Calculated properties

crystal; system; method; remark; result
N_O in amorphous In-Zn oxide (In:Zn = 1:1); O site, first coordination shell in the undefected structure: 2 Zn (1.86, 1.88 Å) + 1 In (2.07 Å); r²SCAN; "a learned potential made the glass; not checked against measurements, and a related check on crystals missed; a single hole may be bound too weakly; one site in one model"; effective U of the defect 0.92 eV
molecule of O2 occupying an interstice in an amorphous oxide of In and Zn in the atomic ratio 5:1; at a site beside a void where it rests at charge 0 as a triplet O2 molecule, with O bonded to In at 2.64 Å, and O bonded to In at 2.47 Å; HSE06; "a learned potential made the glass; not checked against measurements, and a related check on crystals missed; one site in one model; includes a lasting rearrangement of the glass"; effective U of the defect 0.67 eV
interstitial molecular O2 in amorphous Ga2O3; cavity-adjacent position occupied in the 0 charge state by spin-triplet O2, both O atoms uncoordinated by metal; HSE06; "a learned potential made the glass; not checked against measurements, and a related check on crystals missed; one site in one model"; effective U of the defect 0.01 eV
N on O's site in amorphous In-Ga-Zn oxide (In:Ga:Zn = 1:3:2); at an O site originally bonded to Ga at 1.86 Å, Ga at 1.87 Å, Ga at 2.19 Å, In at 2.30 Å; HSE06; "a learned potential made the glass; not checked against measurements, and a related check on crystals missed; a single hole may be bound too weakly; one site in one model; includes a lasting rearrangement of the glass"; effective U of the defect -0.72 eV
N_O in amorphous In-Ga oxide (In:Ga = 1:2); at an O site with original Ga–O bond lengths of 1.88, 1.91 and 1.95 Å; HSE06; "a learned potential made the glass; not checked against measurements, and a related check on crystals missed; a single hole may be bound too weakly; one site in one model"; effective U of the defect 0.00 eV
interstitial O in amorphous InGaZnO4 (cooled at 270 K/ps); at a site where it rests at charge 0 as a peroxide ion, with O bonded to In at 2.18 Å, In at 2.21 Å, and O bonded to In at 2.11 Å; HSE06; "a learned potential made the glass; not checked against measurements, and a related check on crystals missed; a single hole may be bound too weakly; one site in one model"; effective U of the defect -1.18 eV
a Ga dangling bond (backed by three As) near the interface of Al2O3 on In0.5Ga0.5As(110); 0.8 Å into the In0.5Ga0.5As from interface 2, the lower (110) face of In0.5Ga0.5As against Al2O3; HISS; "one site in one model; the same calculation in HSE06 failed its lab check on Si and SiC"; U_eff = E(q+1) + E(q−1) − 2E(q) at q = 0 0.09 eV
N_O in amorphous In-Ga-Zn-O (In:Ga:Zn = 2:2:1); oxygen site, original nearest neighbors: Ga 1.89 Å, In 2.08 Å, In 2.09 Å; HISS; "a learned potential made the glass; not checked against measurements, and a related check on crystals missed; a single hole may be bound too weakly; one site in one model"; effective U of the defect -0.89 eV
oxygen vacancy near the SiO2/Si(110) interface; distance to interface 2 = 0.6 Å, in a-SiO2, Si coordination number 2; HSE06; "one site in one model; not converged with the cell's size; this method missed its lab check"; U_eff = E(q+1) + E(q−1) − 2E(q) at q = +1 -2.50 eV
interstitial oxygen near the interface of SiO2 on Si3N4; depth of 2.4 Å in amorphous Si3N4 from interface 1, 2 Si neighbor(s) in charge state 0, 2 Si neighbor(s) in charge state -2; r²SCAN; "one site in one model; the same calculation in HSE06 missed its lab check"; U_eff = E(q+1) + E(q−1) − 2E(q) at q = -1 -0.55 eV
oxygen vacancy near the a-Al2O3/a-SiO2 interface; distance to interface 2 = 2.1 Å, in a-Al2O3, Al coordination number 3; HISS; "one site in one model; includes a wider rearrangement of the stack; not converged with the cell's size; a lower structure may be missing; the same calculation in HSE06 missed its lab check"; U_eff = E(q+1) + E(q−1) − 2E(q) at q = +1 -1.12 eV
O vacancy near the interface of HfO2/SiO2 on the (110) surface of Si; Hf-coordinated site (CN = 3) in a-HfO2, d = 1.5 Å from interface 2, the first SiO2/HfO2 junction; HISS; "one site in one model; a lower structure may be missing; the same calculation in HSE06 missed its lab check"; U_eff = E(q+1) + E(q−1) − 2E(q) at q = +1 0.64 eV